DFT results

The point defect S(Cl) in a sheet of lithium hafnium chloride (Li2HfCl6) (1 of 24 replaced) was studied in r2SCAN+D3(BJ), where its net μ_spin per cell equals 1 Bohr magnetons and its highest spin magnetic moment among all atomic sites equals 0.662 Bohr magnetons.
The point defect Sc(Zn) in kesterite CZGS in I-4 (1 of 5 replaced) was studied in r2SCAN meta-GGA, where its net μ_spin per cell equals 0.919 Bohr magnetons and its highest spin magnetic moment among all atomic sites equals 0.238 Bohr magnetons.
The point defect Sb(Se) (site 1 of 3) in monoclinic Cd4Se3Te in Pc (1 of 12 replaced) was studied in TASK (remark: doubtful), where its net μ_spin per cell equals 0.999 Bohr magnetons.
Within r2SCAN+rVV10, the point defect S(O) (next to 6 Ba) in rhombohedral Ba3NiO4 in R-3c (1 of 16 replaced) is found to have a net μ_spin per cell of 8 Bohr magnetons and a highest spin magnetic moment among all atomic sites of 1.434 Bohr magnetons.
A neutral Mn interstitial in ZnMn3O7 in R-3 (44-atom cell) was studied in mBEEF (remark: not the ground state), where its net μ_spin per cell equals 39 Bohr magnetons and its highest spin magnetic moment among all atomic sites equals 4.412 Bohr magnetons.
Within DFT-LDA, the point defect V(Sb)^× in orthorhombic K4Ag2SbBi in Amm2 (32-site supercell) (remark: doubtful) is found to have a net μ_spin per cell of 0.322 Bohr magnetons and a highest spin magnetic moment among all atomic sites of 0.028 Bohr magnetons.
Within DSH, the point defect V(B)^× in cubic LiCa4B3N6 in Im-3m (28-site supercell) is found to have a net μ_spin per cell of 1 Bohr magnetons.
Within DFT (PBEsol), the point defect Cr(Mg) in rhombohedral magnesium cyanamide (MgCN2) in R-3m (1 of 16 replaced) is found to have a net μ_spin per cell of 4.002 Bohr magnetons and a highest spin magnetic moment among all atomic sites of 3.437 Bohr magnetons.
Within DFT (PBEsol), Sn substituting for P in CuPN2 in I-42d (1 in 10) is found to have a net μ_spin per cell of 1 Bohr magnetons and a highest spin magnetic moment among all atomic sites of 0.087 Bohr magnetons.
A neutral Al interstitial in TaCrAlC in P-6m2 (32-atom cell) was studied in DFT (PBEsol) (remark: doubtful), where its net μ_spin per cell equals 4.519 Bohr magnetons.
Within r2SCAN meta-GGA, Ag substituting for Lu in zircon-type LuVO4 in I41/amd (1 in 6) is found to have a net μ_spin per cell of 2 Bohr magnetons and a highest spin magnetic moment among all atomic sites of 0.610 Bohr magnetons.
A neutral Mg vacancy in MgHgS2 in Pmc21 (32-atom cell) was studied in PBEsol+D3(BJ) (remark: doubtful: the moment doesn't fit the electron count, so bands are partly filled on this k-mesh), where its net μ_spin per cell equals 1.698 Bohr magnetons and its highest spin magnetic moment among all atomic sites equals 0.266 Bohr magnetons.
The point defect In(Sn) in orthorhombic Na2ZnSn2S6 in Fdd2 (1 of 8 replaced) was studied in r2SCAN meta-GGA, where its net μ_spin per cell equals 1 Bohr magnetons and its highest spin magnetic moment among all atomic sites equals 0.493 Bohr magnetons.
Within DFT (PBEsol), the point defect Rh(Cu) in ilmenite-type CuVO3 in R-3 (1 of 8 replaced) is found to have a net μ_spin per cell of 1.998 Bohr magnetons and a highest spin magnetic moment among all atomic sites of 0.343 Bohr magnetons.
Within r2SCAN+D3(BJ), the point defect V(Si)^× in tugtupite (Na4BeAlSi4O12Cl) (46-site supercell) is found to have a net μ_spin per cell of 4 Bohr magnetons and a highest spin magnetic moment among all atomic sites of 0.927 Bohr magnetons.
The point defect Ni(Al) in rhombohedral LAO in R-3c (25% Ni doping) was studied in r2SCAN meta-GGA, where its net μ_spin per cell equals 1 Bohr magnetons and its highest spin magnetic moment among all atomic sites equals 0.986 Bohr magnetons.